First-principles data

A (010) surface slab of SiS2 (ca. 12 Å thick, outermost sulfur exchanged for selenium) was studied in HSE06, where its calculated bandgap energy equals 3.28 eV.

Within HSE06, triclinic ordered NaInAs0.5P0.5 (space group P-1) is found to have a calculated bandgap energy of 0.88 eV.

Within HSE06, the (100) surface of Tl4InBr5 (space group I4/m) (20.7 Å film) is found to have a calculated bandgap energy of 2.83 eV.

A (100) surface slab of ZnAu2MgBa (ca. 9 Å thick, outermost gold exchanged for cadmium) was studied in MVS, where its calculated bandgap energy equals 0.00 eV.

Within N12-SX, LaAs2 (space group P21/c) is found to have a calculated bandgap energy of 0.35 eV.

Within GW (G₀W₀@PBEsol), a (010)-oriented surface of monoclinic NbGaO4 (space group P2/c) (thickness t = 5.6 Å) (remark: doubtful: the cells may differ in a second way, such as a distortion that only some of them made, so their differences needn't come from the stated change) is found to have a calculated bandgap energy of 6.17 eV.

MgCd4Se5 (space group I-4) was studied in BEEF-vdW, where its calculated bandgap energy equals 1.03 eV.

Within PBEsol, a (10-10)-oriented surface of rhombohedral Zr3O (space group R-3c) (thickness t = 4.8 Å) is found to have a calculated bandgap energy of 0.00 eV.

Within TM, a (110)-oriented surface of tetragonal Al4PdSi (space group I4_1/amd) (thickness t = 8.4 Å) is found to have a calculated bandgap energy of 0.00 eV.

A (100)-oriented surface of orthorhombic CrTi5 (space group Cmmm) (thickness t = 8.9 Å) was studied in PBEsol, where its calculated bandgap energy equals 0.00 eV.

Within LDA, a (11-20)-oriented surface of hexagonal BiInSc4N2 (space group P-6m2) (thickness t = 6.6 Å) is found to have a calculated bandgap energy of 0.00 eV.

Within HSE06, a (100) surface slab of Al2Ir2La (≈8-Å-thick layer with the outermost Al substituted by In, indices in the ordered crystal's lattice basis) is found to have a calculated bandgap energy of 0.00 eV.

Within HISS+SOC, rhombohedral Ni2IrLa (space group R3m) is found to have a calculated bandgap energy of 0.00 eV.

A (010)-oriented surface of orthorhombic Bi2La3Te (space group Immm) (thickness t = 9.8 Å) was studied in HSE06, where its calculated bandgap energy equals 0.00 eV.

monoclinic Pd4VTi (space group C2/m) was studied in HISS, where its calculated bandgap energy equals 0.00 eV.

Within HSE06, a (110) surface slab of HfO2 (thickness ≈ 11 Å) is found to have a calculated bandgap energy of 5.20 eV.

A (100)-oriented surface of tetragonal Zr2Mn2CGe2 (space group I4/mmm) (thickness t = 7.6 Å) was studied in HSE06, where its calculated bandgap energy equals 0.00 eV.

Within HSE06, monoclinic Cu2SiSe3 (space group Cc) is found to have a calculated bandgap energy of 1.52 eV.

Within HSE12s, the (110) surface of Ti3IrO (space group Cmcm) (5.7 Å film) is found to have a calculated bandgap energy of 0.00 eV.

orthorhombic CoTeBr (space group Pmmn) was studied in PBEsol+SOC, where its calculated bandgap energy equals 0.00 eV.

Pb5SSe2Te2 (space group C2/m) was studied in HSEsol, where its calculated bandgap energy equals 0.79 eV.

Within r²SCAN, the (111) surface of Y6Al2O (space group Fm-3m) (5.5 Å film) is found to have a calculated bandgap energy of 0.00 eV.

Within HSE06, Mg2HfO4 (space group C2/m) is found to have a calculated bandgap energy of 5.49 eV.

A two-dimensional structure of rhombohedral TaSe2 (space group R-3m) (3-layer stack) was studied in HSEsol, where its calculated bandgap energy equals 0.00 eV. In the lab, bulk TaSe2 (2H, P63/mmc) shows a band gap of 0 eV (a metal, no gap).

Within HSE12s, tetragonal In5LiLa (space group P4/mmm) is found to have a calculated bandgap energy of 0.00 eV.

The (010) surface of CsTlTeSe2 (space group C2/m) (8.1 Å film) was studied in PBEsol+D3(BJ), where its calculated bandgap energy equals 0.30 eV.

MgCdZn3Te5 (space group Cm) was studied in PBEsol, where its calculated bandgap energy equals 1.24 eV.

A (010)-oriented surface of monoclinic InBNP (space group Cm) (thickness t = 6.0 Å) was studied in r²SCAN, where its calculated bandgap energy equals 1.12 eV.

A (010)-oriented surface of monoclinic Al4Cu2Co (space group Cm) (thickness t = 6.9 Å) was studied in HISS, where its calculated bandgap energy equals 0.00 eV.

Within r2SCAN+D3(BJ), the (101) surface of CaZr4Zn5 (space group P4/mmm) (9.9 Å film) is found to have a calculated bandgap energy of 0.00 eV.

Within HSE06, a (110)-oriented surface of tetragonal Ru5Nb2Ti3 (space group P4/mmm) (thickness t = 8.7 Å) is found to have a calculated bandgap energy of 0.00 eV.

tetragonal Ni2Ir (space group I4/mmm) was studied in HSE06, where its calculated bandgap energy equals 0.00 eV.